FePdSe4 [C2/m], spins parallel
functional: rev-vdW-DF2
largest on-site spin moment: 1.240 Bohr magnetons
density of states N(E) averaged over approximately EF ± 0.4 eV: 0.683 states/eV per atom
spin polarisation near the Fermi level: -46.01 %

CaCe2O4 [Fd-3m]
functional: WC
largest on-site spin moment: 0.874 Bohr magnetons

MgVO3 [Cmcm, orthorhombic], (010)-plane biaxial strain: -3%
functional: HSE06 hybrid DFT
largest on-site spin moment: 0.716 Bohr magnetons
median of the optical transition energies: 9.983 eV

NpCuPO [P4/nmm]
functional: HSE06 hybrid DFT
largest on-site spin moment: 3.069 Bohr magnetons

Sc2TiVO6 [R3, rhombohedral]
functional: r²SCAN+rVV10
remark: not the ground state
largest on-site spin moment: 2.078 Bohr magnetons

Gd3In5O12 [Ia-3d, cubic]
functional: HSE12s
largest on-site spin moment: 6.981 Bohr magnetons

Na2MnSnS4 [I-4, tetragonal]
functional: vdW-DF-cx
largest on-site spin moment: 4.338 Bohr magnetons

MnHgI2 [C2/m, monoclinic]
functional: DFT (PBEsol)
largest on-site spin moment: 4.169 Bohr magnetons

CaCu3O4 [Cmmm], -0.5% uniaxial strain along [010]
functional: HSE06 hybrid DFT
remark: doubtful
largest on-site spin moment: 0.650 Bohr magnetons

Sc4CoCu3 [P4/mmm, tetragonal], ε_biax = -3.6% in the (001) plane, all other strains zero
functional: r2SCAN meta-GGA
remark: doubtful
largest on-site spin moment: 1.142 Bohr magnetons
energy relative to the unstrained structure: 31.21 meV atom⁻¹

CsRb2MnO4 [I-42m, tetragonal]
functional: HSE06 hybrid DFT
largest on-site spin moment: 1.659 Bohr magnetons

Ba2IrZnO6 [Fm-3m]
functional: SCAN+rVV10
largest on-site spin moment: 1.497 Bohr magnetons